Formula & Space group & System & Method & Remark & CBM effective mass [m₀] \\
\hline
tetragonal PbHfO$_3$ (lead hafnate) & I4/m & +3% biaxial strain parallel to (001) & PBEsol & - & 0.41 \\
2H-molybdenum ditelluride & P6$_3$/mmc & - & LDA (VWN) & - & 0.49 \\
tetragonal Ba$_2$ZrTiO$_6$ & P4/mmm & - & PBEsol & - & 0.59 \\
tetragonal NaLiI$_6$O$_{16}$ & P-4 & -0.8% biaxial strain parallel to (100) & r2SCAN+D3(BJ)-ATM & doubtful: the cells may differ in a second way, such as a distortion that only some of them made, so their differences needn't come from the stated change & 1.32 \\
InGe2SbS5 & - & sheet, +3.6% biaxial strain in its plane & PBE & - & 0.25 \\
monoclinic W$_4$S$_5$Se$_3$ & Pm & +1% biaxial strain parallel to (001) & GFN1-xTB (tight binding) & doubtful: it relaxed to a cell whose proportions differ from the given one's by over 8% & 0.68 \\
Ruddlesden-Popper Sr2ZrO4 & I4/mmm & - & r2SCAN & doubtful & 0.54 \\
NaCl-type cesium bromide & - & - & LDA & - & 0.34 \\
tetragonal MgLaScO$_4$ & I4mm & - & mBJ & - & 1.05 \\
rhombohedral Li$_2$HfWO$_6$ & R3 & - & vdW-DF-cx & doubtful & 1.29 \\
tetragonal Ga$_2$Al$_3$As$_5$ & I-4m2 & P = 6 GPa & TPSS & doubtful & 0.33 \\
trigonal WSSe & P3m1 & +0.8% biaxial strain parallel to (0001) & rev-vdW-DF2 & - & 0.43 \\
cubic SrHfO3 & Pm-3m & at 9 GPa & BLYP & - & 0.48 \\
monoclinic HgZnGa$_4$S$_8$ & C2 & - & r2SCAN & - & 0.23 \\
Li4H4SeSO10 & P1 & under uniaxial strain of +1% in the [100] direction & PBEsol & - & 1.10 \\
HfZrS4 & P3m1 & - & LDA+SOC & - & 0.67 \\
ZnSiCl$_6$ & - & atomically thin sheet & PBEsol & - & 2.47 \\
Ti3ZrO8 & P-4m2 & on the lattice of Hf3ZrO8 & r2SCAN & - & 0.90 \\
orthorhombic LiAuTe & Fddd & - & LDA & - & 0.37 \\
tetragonal Zn$_4$GeSi$_3$N$_8$ & P-4 & - & mBJ & - & 0.33 \\
trigonal PbCdTe$_2$ & P3m1 & - & PBE & doubtful & 0.33 \\
tetragonal Ba$_3$Ti$_2$SnO$_9$ & P4/mmm & P = 12 GPa & PBE & - & 0.63 \\
trigonal Na$_2$BaMgPNO$_8$ & P3 & uniaxial strain ε = +2.4% along [11-20] & PBE & - & 0.62 \\
tetragonal BeO (beryllium oxide) & P4$_2$/mnm & - & GLLB-SC & - & 0.59 \\